DFT results

r2SCAN run on Sc5O4N (I4/m) finished: formation energy = -2.98 eV atom⁻¹
r2SCAN+U run on SrPbMnUO6 (Pc) finished: K0 = 118 GPa
r2SCAN run on LiCo2Ga3 (P-3m1) finished: average volume per atom = 12.0 Å³ per atom
Boltzmann equation in PET-OMat, on a structure that the potential relaxed and DFT didn't, with Al's mass set to 96 run on AlMoO3 (R3c), temperature: 300, grain: 20, mass of: Al, mass: 96.0 finished: average lattice thermal conductivity at 300 K for a grain size of 20 nm (BTE, machine-learning potential, atomic mass of one element changed) = 4.12 W/(m·K)
r2SCAN run on CdInNi2 (No. 225) finished: net magnetic moment μ = 0.00 μB per atom
r2SCAN+rVV10 run on Cl2Fr4Se (No. 65) finished: net magnetic moment μ = 0.00 μB per atom
HSE06 run on CF20In5N2O4Ta5 (No. 8) finished: net magnetic moment μ = 0.00 μB per atom
Meep, on r2SCAN+rVV10 with the gap of HSE06 run on Ge3LiN4 (No. 29) finished: WGP ER (λ = 193 nm) = 32.6 dB, optical transmission through the wire-grid polarizer (WGP) at 193 nm = 20 %